DFT results

When TiTaWRu (P4mm) is calculated with hybrid DFT (HSE06), the calculated band gap is 0.00 eV.
We ran DFT-PBEsol on In<sub>3</sub>Ga<sub>2</sub>Sn<sub>2</sub> (C2/m) and found that its calculated band gap is 0.00 eV.
When a slab cut parallel to the (110) plane of Zr<sub>3</sub>Fe<sub>2</sub>Cu (thickness ≈ 9 Å) is calculated with DFT (r2SCAN), the calculated band gap is 0.00 eV.
When the (100) surface of V3Rh7 (C2/m) (13.3 Å film) is calculated with HSEsol, the calculated band gap is 0.00 eV.
We ran hybrid DFT (HSE06) on the (101) surface of EuOBr (P4/nmm) (10.6 Å film) (remark: doubtful) and found that its calculated band gap is 1.87 eV.
We ran HSE03 on a (10-10) slab of MgScPt (P-62m) (t<sub>film</sub> = 12.3 Å) and found that its calculated band gap is 0.00 eV.
When ordered Hf<sub>0.5</sub>Ti<sub>0.5</sub>Ge<sub>2</sub> (C2/m) is calculated with HSEsol, the calculated band gap is 0.00 eV.
We ran MS-B86bl on a (101) slab of LaCu<sub>2</sub>Zn<sub>4</sub> (I4/mmm) (t<sub>film</sub> = 12.1 Å) and found that its calculated band gap is 0.00 eV.
We ran sX-LDA on a (100) slab of InGaPSb (Pmm2) (t<sub>film</sub> = 14.7 Å) and found that its calculated band gap is 0.49 eV.
We ran hybrid DFT (HSE06) on SrIr<sub>2</sub>Si<sub>2</sub> (P4/nmm) and found that its calculated band gap is 0.00 eV.
When a (110) slab of Ga<sub>2</sub>SiSe (I-42d) (t<sub>film</sub> = 4.0 Å) is calculated with hybrid DFT (HSE06), the calculated band gap is 1.96 eV.
We ran DFT-PBEsol on a (110) slab of CuPtSb (F-43m) (t<sub>film</sub> = 10.7 Å) and found that its calculated band gap is 0.00 eV.
We ran hybrid DFT (HSE06) on xenotime HoPO<sub>4</sub> and found that its calculated band gap is 6.53 eV.
When Sr<sub>2</sub>Zn<sub>6</sub>In (P-3m1) is calculated with SCAN+rVV10, the calculated band gap is 0.00 eV.
We ran WC on a (110) slab of Ti<sub>2</sub>FeCoSb<sub>2</sub> (I-42d) (t<sub>film</sub> = 6.2 Å) and found that its calculated band gap is 0.00 eV.
We ran BEEF-vdW on a slab cut parallel to the (100) plane of HfAu<sub>4</sub>Ga (~7 Å thick ({110} of the parent tetragonal lattice)) and found that its calculated band gap is 0.00 eV.